Simulation summary

M-niobia (space group I4/mmm, #139) was studied in HSE06 hybrid DFT, where its calculated direct band gap equals 3.288 eV. Measurements on Nb2O5 (orthorhombic, Pbam) find a band gap of 3.5 eV. ZrNiGe₄ (space group P4/mmm, #123) was studied in HSE06 hybrid DFT, where its calculated bandgap energy equals 0.00 eV. Within DFT-LDA, CuInF₄ (space group P4̄3m, #215) (under 4 GPa) is found to have a calculated bandgap energy of 0.00 eV. B2 cobalt monosilicide (ferromagnetic configuration) was studied in MN15-L, where its calculated bandgap energy equals 0.00 eV. Within r2SCAN meta-GGA, Mo3Nb7 (space group C2/m) is found to have a density of states N(E) averaged over approximately EF ± 0.2 eV of 0.907 states/eV per atom. Within MACE-MPA-0 (machine-learned potential), YFeB (space group P4/nmm, #129) is found to have a volume of 16.1 Å³ per atom. Within SevenNet-l3i5 (machine-learned potential), ZrNbSi (space group P-62m) (remark: without LO-TO splitting) is found to have a highest optical phonon frequency at Γ of 372 cm-1. Ti10Mn8FeCo (space group I4/mmm) was studied in r2SCAN meta-GGA (remark: doubtful: the cells may be in different spin or electronic states, so their differences needn't come from the stated change), where its density of states N(E) averaged over approximately EF ± 0.4 eV equals 1.054 states/eV per atom. LaCuPb (space group P63mc) (on the lattice of DyCuPb) was studied in HSE12, where its calculated bandgap energy equals 0.00 eV. Within MACE-MPA-0 (machine-learned potential), V3WSi2C6 (space group P3m1) (P3m1 order with 0% unlike pairs) is found to have a volume of 11.4 Å³ per atom. Within GFN1-xTB (tight binding), GeSi5 (space group P2/c) (+2% biaxial strain in the (001) plane) is found to have a volume of 22.9 Å³ per atom. Zr₁₂AlGaO₂ (space group R3̄, #148) (biaxially strained by +1% in the (0001) plane) was studied in DFT (PBEsol), where its density of states N(E) averaged over approximately EF ± 0.4 eV equals 0.909 states/eV per atom, its elastic strain energy equals 2.091 meV atom⁻¹ and its average in-plane stress (σxx + σyy)/2 (tensile > 0) equals 1.897 GPa.